Calculated properties

monoclinic SiC3O8 (space group C2, #5)
functional: MACE-MPA-0 (machine-learned potential)
transverse speed of sound in a polycrystal: 5.318 km/s
elastic Debye temperature: 828.9 K

Mg2CdZn2CuO6 (space group Cm)
functional: MACE-MPA-0 (machine-learned potential)
transverse speed of sound in a polycrystal: 2.573 km/s
elastic Debye temperature: 368.0 K

triclinic ordered In2Te1.5S1.5 (space group P1, #1)
functional: GGA-PBEsol
transverse speed of sound in a polycrystal: 1.581 km/s
elastic Debye temperature: 167.0 K

Cs3RbSe6 (space group Cm)
functional: MACE-MPA-0 (machine-learned potential)
remark: doubtful: it relaxed to a cell whose proportions differ from the given one's by over 8%
transverse speed of sound in a polycrystal: 1.051 km/s
elastic Debye temperature: 102.1 K

rhombohedral Zn2AlCr3S8 (space group R-3m, #166)
functional: PET-OMat-S (machine-learned potential)
transverse speed of sound in a polycrystal: 3.216 km/s
elastic Debye temperature: 407.6 K

ZrTi3Re8 (space group P3m1)
functional: PET-OMat-S (machine-learned potential)
transverse speed of sound in a polycrystal: 1.977 km/s
elastic Debye temperature: 260.7 K

cubic ordered LiAl0.25Ga0.75C (space group P-43m, #215)
functional: PET-OMAD-S (machine-learned potential)
transverse speed of sound in a polycrystal: 5.270 km/s
elastic Debye temperature: 800.4 K

orthorhombic Ta2NbMoCo12 (space group Imm2, #44)
functional: MACE-MPA-0 (machine-learned potential)
transverse speed of sound in a polycrystal: 3.041 km/s
elastic Debye temperature: 441.8 K

hexagonal LaSc7 (space group P-6m2, #187)
functional: GGA-PBEsol
transverse speed of sound in a polycrystal: 2.700 km/s
elastic Debye temperature: 306.4 K

Cs3RbCl2Br2 (space group I4/mmm)
functional: PBE+D3
transverse speed of sound in a polycrystal: 1.314 km/s
elastic Debye temperature: 120.8 K

Mg2TiGeO6 (space group R3)
functional: rigid-ion Morse (force field)
transverse speed of sound in a polycrystal: 4.437 km/s
elastic Debye temperature: 678.8 K

monoclinic HfGeZrTiO8 (space group P2, #3)
functional: PBEsol+U
transverse speed of sound in a polycrystal: 3.017 km/s
elastic Debye temperature: 436.1 K

Cd2SiGeAs4 (space group I-4)
functional: DFT-LDA
transverse speed of sound in a polycrystal: 2.469 km/s
elastic Debye temperature: 285.2 K

triclinic ordered Sn0.25Ge0.25Si0.5O2 (space group P-1, #2)
functional: rigid-ion Morse (force field)
transverse speed of sound in a polycrystal: 5.009 km/s
elastic Debye temperature: 786.2 K

rhombohedral Cu3AgSO (space group R3m, #160)
functional: MACE-MPA-0 (machine-learned potential)
remark: doubtful: it relaxed to a cell whose proportions differ from the given one's by over 8%
transverse speed of sound in a polycrystal: 0.804 km/s
elastic Debye temperature: 104.9 K

orthorhombic ordered InSe0.5S0.5 (space group Pmn2_1, #31)
functional: GGA-PBEsol
transverse speed of sound in a polycrystal: 1.849 km/s
elastic Debye temperature: 210.8 K